Computed values

With r2SCAN, we obtain for a neutral H interstitial (H_{i}) in AgNCO (R3m) (32-atom cell) a net spin moment of the cell of 1 μB and a largest spin moment on one atom of 0.298 μB. Calculations on Ta substituting for Ti (Ta_{Ti}) (site 2 of 2) in La4Ti3O12 (R-3) (1 in 6) with r2SCAN+D3(BJ)-ATM yield a net spin moment of the cell of 1 μB and a largest spin moment on one atom of 0.347 μB. With r2SCAN+D3(BJ)-ATM, we obtain for Ba substituting for Cs (Ba_{Cs}) (site 2 of 2) in Cs3As2Cl9 (P-3m1) (1 in 6) a net spin moment of the cell of 1 μB and a largest spin moment on one atom of 0.399 μB. With BEEF-vdW, we obtain for Mn substituting for Sc (Mn_{Sc}) in CaScAuTe3 (P21/m) (1 in 4) (remark: doubtful: the moment doesn't fit the electron count, so bands are partly filled on this k-mesh) a net spin moment of the cell of 4.354 μB and a largest spin moment on one atom of 3.972 μB. Calculations on a neutral Na vacancy in NaMnCl3 (R-3) (30-atom cell) with PBEsol yield a net spin moment of the cell of 29 μB and a largest spin moment on one atom of 4.274 μB. With LDA, we obtain for a neutral Si vacancy defect (Vac_{Si}) (site 1 of 2) in SnGe11Si2 (Cm) (42-atom cell) a net spin moment of the cell of 0.000 μB and a largest spin moment on one atom of 0.000 μB. Calculations on a neutral I vacancy defect (Vac_{I}) (6-fold site) in Cs2CuAuI6 (I4/mmm) (30-atom cell) with r2SCAN yield a net spin moment of the cell of 1 μB and a largest spin moment on one atom of 0.302 μB. Calculations on Al substituting for Sn in Hf2SnS3Se3 (P3m1) (1 in 4) with PBEsol (remark: doubtful) yield a net spin moment of the cell of 0.000 μB and a largest spin moment on one atom of 0.000 μB. Calculations on Sr substituting for Rb (Sr_{Rb}) (next to 3 Bi and 6 K) in Rb2K4SbBi (P-6m2) (25% Sr) with r2SCAN yield a net spin moment of the cell of 0.920 μB and a largest spin moment on one atom of 0.087 μB. With AM05, we obtain for Re substituting for Ge (Re_{Ge}) in half-Heusler TiPtGe (1 in 8) a net spin moment of the cell of 0.977 μB and a largest spin moment on one atom of 0.380 μB. Calculations on Mn substituting for Ge (Mn_{Ge}) in ilmenite-type ZnGeO3 (1 in 8) with SOGGA yield a net spin moment of the cell of 2.999 μB and a largest spin moment on one atom of 2.689 μB. Calculations on neutral interstitial Mo (Mo_{i}) in Mo2S3Se (P-6m2) (36-atom cell) with rVV10 (remark: doubtful: the moment doesn't fit the electron count, so bands are partly filled on this k-mesh) yield a net spin moment of the cell of 1.521 μB and a largest spin moment on one atom of 1.259 μB. With r2SCAN, we obtain for a neutral Hg vacancy defect (Vac_{Hg}) (site 1 of 3) in pinchite (Hg5O4Cl2) (44-atom cell) a net spin moment of the cell of 1.998 μB and a largest spin moment on one atom of 0.191 μB. With HISS, we obtain for a neutral F interstitial (F_{i}) in MgNi2O4 (C2/m) (28-atom cell) a net spin moment of the cell of 7 μB and a largest spin moment on one atom of 0.918 μB. Calculations on Mn substituting for Pb (Mn_{Pb}) (site 2 of 2) in Pb3O4 (Pbam) (1 in 12) with LDA (remark: doubtful: the moment doesn't fit the electron count, so bands are partly filled on this k-mesh) yield a net spin moment of the cell of 3.406 μB and a largest spin moment on one atom of 3.181 μB. With optB88-vdW, we obtain for K substituting for Sr (K_{Sr}) in SrH2O2 (Pnma) (1 in 8) a net spin moment of the cell of 0.988 μB and a largest spin moment on one atom of 0.198 μB.